When a Ca_La center in rhombohedral LaAlO3 (lowest-energy structure taken separately for each charge) is calculated with hybrid DFT (HSE06) (remark: rough, as the host's stress is far from linear; not checked against measurements), the relaxation volume (charge 0) is -1.7 Å³.

We ran LAK on r2SCAN geometries on an O atom (bonded to 4 In; 3.16 Å from the defect) at an O vacancy holding one H (charge +1; as H on metal; the missing O was bonded to 2 In and 1 Ga; nearest metals In at 1.9 Å, In at 2.1 Å, Ga at 2.7 Å, Ga at 3.1 Å and Ga at 3.4 Å) in amorphous In-Ga-Zn oxide (In:Ga:Zn = 3:2:1) (remark: such values missed their lab check; a learned potential made the glass) and found that its quadrupole coupling C_Q of ¹⁷O is -1.23 MHz.

We ran DD-PBE0 on HSE06 geometries on Cl on O's site next to Y on Zr's site in monoclinic ZrO2 [P21/c] (charge +1, spin 1/2, on the O site with 3 Zr at a mean 2.09 Å, about C1 symmetry, nucleus: Zr with 6 O at 2.04 to 2.23 Å and 1 Cl at 2.57 Å, 4.92 Å from the atom with the most spin) (remark: this charge is never the stable one; the isotropic part lacks core polarization) and found that its axial ⁹¹Zr hyperfine coupling b (A∥ = a + 2b) is -3.56 MHz.

When Sb on C's site in C [Fd-3m] (charge 0, spin 1/2, about C3v symmetry, nucleus: C with 4 C at 1.53 to 1.57 Å, 2.97 Å from the atom with the most spin, mean of 3 alike) is calculated with hybrid DFT (HSE06) (remark: the cell is far too small for this state), the isotropic ¹³C hyperfine coupling a is 40.3 MHz, the axial ¹³C hyperfine coupling b (A∥ = a + 2b) is 0.90 MHz, the net spin on the atom (in its Voronoi cell) is 0.013 electrons, the net s spin on the atom (in its PAW sphere) is 0.005 electrons and the net p spin on the atom (in its PAW sphere) is 0.003 electrons.

We ran DFT (r2SCAN) on Ca on Y's site next to Si on Y's site in cubic Y2O3 [Ia-3] (charge +1, C1 symmetry, local vibrational mode: the highest of 4, mainly a stretch of O-Si) (remark: its lab check passed, but had no case like this) and found that its harmonic wavenumber is 806 cm-1, its harmonic wavenumber (³⁰Si in place of ²⁸Si at the defect's Si) is 794 cm-1 and its harmonic wavenumber (¹⁸O in place of ¹⁶O at an O 1.67 Å from the defect's Si) is 795 cm-1.

We ran DFT (r2SCAN) on an ordinary C–C bond in the vicinity of the interface of SiO2 with the polar surfaces of 4H-SiC (model 4) (1.1 Å into the 4H-SiC from interface 1, the Si face, (0001), of 4H-SiC against SiO2, total charge 0, reaction: C-C + H2S → C-SH + H-C) (remark: one path at one site in one model; an end point may not be fully relaxed; more than one step, with one saddle converged; the path dips below its end; only H's modes are counted; not checked against measurements) and found that its zero-point correction to the forward barrier (with hydrogen) is -0.075 eV, its zero-point correction to the forward barrier (with deuterium) is -0.053 eV, its zero-point correction to the reverse barrier (with hydrogen) is -0.120 eV, its zero-point correction to the reverse barrier (with deuterium) is -0.085 eV, its zero-point correction to the reaction energy (with hydrogen) is 0.044 eV and its zero-point correction to the reaction energy (with deuterium) is 0.031 eV.

When CO on Al/Ni-terminated NiAl(110) at an initial Al adatom coverage of 12.8 × 10¹⁴ cm⁻² (in-plane cell area 0.94 nm²) is calculated with rev-vdW-DF2 (remark: the surface itself rearranges), the shortest bond from adsorbate C to surface Al is 2.03 Å, the shortest bond from adsorbate O to surface Al is 1.80 Å and the C-O bond length within the adsorbate is 1.40 Å.

We ran ωB97X-D3(BJ) on gaseous Ta(OH)2F3 and found that its dipole moment is 1.95 D.